Al1 In2 Pb1 Sr2 (space group P3m1), +3.6% uniaxial strain along [1-100], other dimensions held
functional: PET-MAD-S 1.6 (machine-learned potential)
remark: doubtful: it relaxed to a cell whose proportions differ from the given one's by over 8%
energy difference ΔE with respect to the unstrained lattice: 8.603 meV per atom
uniaxial stress σ (positive in tension): 2.362 GPa

N1 Tb1 (space group Fm3̄m), +0.8% uniaxial strain along [111]
functional: GGA-PBEsol
remark: doubtful
electronic DOS in a window of about ±0.2 eV centered on the Fermi energy: 2.000 states/eV per atom
electron spin polarization in an energy window around EF: -96.34 %

PbSi3C3Sn (space group P3m1)
functional: PET-OMAD-S (machine-learned potential)
formation energy per atom: 0.41 eV atom⁻¹

ordered Mg₀.₅Zn₀.₅O (space group Pmc2₁)
functional: rigid-ion Morse (force field)
ΔE relative to the Cm configuration: -0.674 meV per atom

ordered Hf₀.₅Ti₀.₅B (space group P2₁/m)
functional: PET-OMat-S (machine-learned potential)
volume per atom: 11.9 Å³/atom

NaBiTi2O6 (space group R3)
functional: r²SCAN
unit-cell edge length a: 5.462 Å
unit cell dimension c: 13.64 Å
D_calc: 5.988 g/cm³
mean distance to the closest neighbouring atom: 1.964 Å
experiment: Na0.5Bi0.5TiO3 (alloy, rhombohedral perovskite, R3c): density 6.01 g/cm³ (ceramic, X-ray density, powder XRD Rietveld)

WMoSi4 (space group C2/m), -4.5% biaxial strain in the (001) plane
functional: GGA-PBEsol
longest Mo–neighbour distance in the first coordination sphere: 2.586 Å
perpendicular strain ε⊥ along the (001) normal: 2.582 %

Al1 In1 Mg1 O4 (space group Imma)
functional: r²SCAN
electron band mass: 0.32 m_0